{"compound": "near-interface V_Ge in a SiO2/Si0.75Ge0.25(001) stack (Si0.75Ge0.25 strained to the Si lattice)", "system": "at a depth of 7.7 Å in the Si0.75Ge0.25 from interface 1, with 1 Ge + 3 Si as nearest neighbors", "method": "HSE", "remark": "one site in one model; not converged with the cell's size; this method missed its lab check; includes rebonding", "trap energy ET − Ev in Si0.75Ge0.25 band-edge reference, vertical transition -1 → -2 [eV]": 0.98, "E_rel (q: -1 → -2, after the vertical transition) [eV]": 0.33, "trap energy ET − Ev in Si0.75Ge0.25 band-edge reference, vertical transition -2 → -1 [eV]": 0.46, "E_rel (q: -2 → -1, after the vertical transition) [eV]": 0.18, "mass-weighted distortion ΔQ (-1/-2) [amu^½ Å]": 3.5}
{"compound": "a Si vacancy near the interface of pseudomorphic Si0.75Ge0.25 on Si(001)", "system": "2.0 Å into the Si from interface 1, at a site bonded to 4 Si", "method": "HSE", "remark": "one site in one model; one charge is only metastable; a nearby site is lower; a lower state of another sort isn't counted; this method missed its lab check", "trap energy ET − Ev in Si0.75Ge0.25 band-edge reference, vertical transition +1 → 0 [eV]": 0.04, "E_rel (q: +1 → 0, after the vertical transition) [eV]": 0.15, "mass-weighted distortion ΔQ (+1/0) [amu^½ Å]": 5.7}